Computed values

At the DFT-r2SCAN level, Hg4Zn2S3Se3 (P3m1) ((0001) in-plane biaxial strain of -0.75%) shows an energy relative to the unstrained cell of 0.787 meV/atom and a mean in-plane stress, positive in tension of -0.665 GPa.

According to DFT-r2SCAN, Al8P4As3Sb (P3m1) (uniaxial strain ε = -2.25% along [11-20]) has an energy relative to the unstrained cell of 4.505 meV/atom and a uniaxial stress, positive in tension of -2.891 GPa.

At the DFT-PBEsol level, rocksalt lead selenide (sheared by +1.5% between the [110] and [001] axes) shows an energy relative to the unstrained cell of 0.347 meV/atom and a shear stress of 0.263 GPa.

At the PET-OMat-S (machine-learned potential) level, GaAl3P3Sb (Cm) (uniaxial strain ε = -2% along [010]) shows an energy relative to the unstrained cell of 3.013 meV/atom and a uniaxial stress, positive in tension of -2.019 GPa.

According to DFT-PBEsol, RbSrCO3F (P-6m2) (under biaxial strain of +2% in the (10-10) plane, other dimensions fixed) has an energy relative to the unstrained cell of 4.381 meV/atom and a mean in-plane stress, positive in tension of 2.022 GPa.

According to PET-OMAD-S (machine-learned potential), La3In2 (Immm) ((010) in-plane biaxial strain of -2.4%) has an energy relative to the unstrained cell of 7.738 meV/atom and a mean in-plane stress, positive in tension of -1.720 GPa.

At the GFN1-xTB (tight binding) level, Al4PAs2Sb (P-42m) (uniaxial strain ε = +2.4% along [110]) shows an energy relative to the unstrained cell of 2.137 meV/atom and a uniaxial stress, positive in tension of 1.322 GPa.

According to MACE-MPA-0 (machine-learned potential), PbCO2Cl (C2/m) ((010) in-plane biaxial strain of +1%) has an energy relative to the unstrained cell of 0.372 meV/atom and a mean in-plane stress, positive in tension of 0.343 GPa.